{"formula": "galena (lead sulphide)", "case": "under biaxial strain of +1.5% in the (001) plane", "xc": "DFT-PBEsol", "energy relative to the unstrained structure [meV atom⁻¹]": 5.332, "mean biaxial stress (tension positive) [GPa]": 2.191}